With r²SCAN, we obtain for Ra$_{2}$AcBiO$_{6}$ in C2/m, No. 12 a net magnetic moment of 0.0 μB per atom. Calculations on ScVB$_{4}$ in Cmmm, No. 65 with r²SCAN yield a net magnetic moment of 0.0 μB per atom. Calculations on KPt$_{2}$Bi$_{2}$ in P2$_{1}$/m, No. 11 with r²SCAN+rVV10 yield a net magnetic moment of 0.0 μB per atom. Calculations on U8O19 in P63/mcm with r²SCAN+U yield a net magnetic moment of 0.0 μB per atom.